Calculated properties

Calculations on Al3BO6 [No. 2] with r2SCAN yield an enthalpy of formation of -3.01 eV/atom.